1. gaseous Si(OH)(OMe)3⁺, doublet, cation of: hydroxytrimethoxysilane: ωB97X-D3(BJ) Hirshfeld charge q(Si) 0.64 e, total Hirshfeld charge on the hydroxido ligand -0.06 e, algebraically smallest sum of Hirshfeld atomic charges over one CH₃O ligand -0.01 e, max q_Hirshfeld(OMe ligand) 0.41 e, spin population (Hirshfeld) of the silicon atom 0.01, Hirshfeld spin population of the OH ligand 0.00
2. gaseous SiEt(OMe)⁺, doublet, cation of: ethyl(methoxo)silicon: ωB97X-D3(BJ) Hirshfeld charge q(Si) 0.70 e, Hirshfeld charge of the ethyl ligand 0.21 e, methoxy group Hirshfeld charge q(OMe) 0.09 e, spin population (Hirshfeld) of the silicon atom 0.66, Hirshfeld spin population summed over the atoms of the ethyl ligand 0.23, Hirshfeld spin pop. on OMe 0.11
3. gaseous SiI4⁻, doublet, anion of: silicon tetraiodide: ωB97X-D3(BJ) Hirshfeld charge q(Si) 0.06 e, lowest Hirshfeld (stockholder) charge at any one iodine centre -0.32 e, most positive iodine Hirshfeld atomic charge -0.21 e, spin population (Hirshfeld) of the silicon atom 0.31, lowest Hirshfeld atomic spin density among the I atoms 0.07, maximum Hirshfeld atomic spin population for I 0.28
4. gaseous SiMe3(NHMe), name: trimethyl(methylamino)silane: ωB97X-D3(BJ) Hirshfeld charge q(Si) 0.41 e, Hirshfeld group charge of each methyl ligand -0.11 e, Hirshfeld charge on the methylamido ligand -0.12 e
5. gaseous SiHFClBr⁺, doublet, cation of: bromochlorofluorosilane: ωB97X-D3(BJ) Hirshfeld charge q(Si) 0.57 e, Hirshfeld charge q(H) 0.02 e, Hirshfeld charge q(F) -0.12 e, Hirshfeld charge q(Cl) 0.15 e, Hirshfeld charge q(Br) 0.39 e, spin population (Hirshfeld) of the silicon atom 0.01
6. gaseous SiCpCl⁻, doublet, rearranged, anion of: chloro(cyclopentadienyl)silicon: ωB97X-D3(BJ) Hirshfeld charge q(Si) -0.17 e, Hirshfeld charge q(Cl) -0.34 e, spin population (Hirshfeld) of the silicon atom 0.78, spin population (Hirshfeld) of the chlorine atom 0.08
7. gaseous Si(nPr)Cl⁻, doublet, anion of: chloro(propyl)silicon: ωB97X-D3(BJ) Hirshfeld charge q(Si) -0.30 e, Hirshfeld charge on the propyl ligand -0.34 e, Hirshfeld charge q(Cl) -0.35 e, spin population (Hirshfeld) of the silicon atom 0.80, Hirshfeld spin population on the propyl ligand 0.12, spin population (Hirshfeld) of the chlorine atom 0.07
8. gaseous SiHBr2I⁺, doublet, cation of: dibromoiodosilane: ωB97X-D3(BJ) Hirshfeld charge q(Si) 0.35 e, Hirshfeld charge q(H) 0.00 e, lowest Hirshfeld (stockholder) charge at any one bromine centre 0.09 e, most positive bromine Hirshfeld atomic charge 0.15 e, Hirshfeld charge q(I) 0.41 e, spin population (Hirshfeld) of the silicon atom 0.01
9. gaseous SiH3(OMe)⁺, doublet, cation of: methoxysilane: ωB97X-D3(BJ) Hirshfeld charge q(Si) 0.56 e, lowest Hirshfeld charge on a terminal H atom bonded to the central Si -0.02 e, Hirshfeld charge of the most positive terminal H attached to the central Si 0.00 e, methoxy group Hirshfeld charge q(OMe) 0.47 e, spin population (Hirshfeld) of the silicon atom 0.03, lowest Hirshfeld spin population among terminal H ligands on the Si center 0.00
10. gaseous Si(O)Me⁻, singlet, anion of: methyloxosilicon: ωB97X-D3(BJ) Hirshfeld charge q(Si) -0.10 e, Hirshfeld charge q(O) -0.60 e, total Hirshfeld charge of the methyl group -0.30 e
11. gaseous SiCpH⁻, doublet, rearranged, anion of: (cyclopentadienyl)hydridosilicon: ωB97X-D3(BJ) Hirshfeld charge q(Si) -0.32 e, spin population (Hirshfeld) of the silicon atom 0.82
12. gaseous SiCl2(NMe2)2, name: dichlorobis(dimethylamino)silane: ωB97X-D3(BJ) Hirshfeld charge q(Si) 0.41 e, Hirshfeld atomic charge of each Cl -0.14 e, charge per NMe2 ligand (Hirshfeld) -0.07 e
13. gaseous SiMe(NMe2)2⁺, singlet, cation of: bis(dimethylamido)(methyl)silicon: ωB97X-D3(BJ) Hirshfeld charge q(Si) 0.63 e, total Hirshfeld charge of the methyl group 0.07 e, charge per NMe2 ligand (Hirshfeld) 0.15 e
14. gaseous SiCl2(OEt)⁻, singlet, anion of: dichloro(ethoxo)silicon: ωB97X-D3(BJ) Hirshfeld charge q(Si) 0.01 e, Hirshfeld atomic charge of each Cl -0.34 e, Hirshfeld partial charge of the ethoxo group -0.33 e
15. gaseous SiEt3⁻, singlet, anion of: triethylsilicon: ωB97X-D3(BJ) Hirshfeld charge q(Si) -0.12 e, q_Hirshfeld per Et ligand -0.29 e
16. gaseous SiMe2(OEt)⁻, singlet, anion of: ethoxodimethylsilicon: ωB97X-D3(BJ) Hirshfeld charge q(Si) -0.10 e, Hirshfeld group charge of each methyl ligand -0.27 e, Hirshfeld partial charge of the ethoxo group -0.37 e